{"formula": "Li₂CaGeO₄", "sg": "I4̄2m, No. 121", "xc": "HSE06 hybrid DFT", "calculated band gap Eg [eV]": 6.18}
{"formula": "RbAgCo₂Cl₆ (rubidium silver cobalt chloride)", "sg": "C2/c, No. 15", "xc": "r2SCAN+U+rVV10", "calculated band gap Eg [eV]": 2.40}
{"formula": "LiCeBrCl₄", "sg": "C2/m, No. 12", "xc": "HSE06 hybrid DFT", "calculated band gap Eg [eV]": 1.60}
{"formula": "Tl4Tb3TmS8", "sg": "R-3m", "xc": "HSE06 hybrid DFT", "remark": "4f levels left out", "calculated band gap Eg [eV]": 2.01}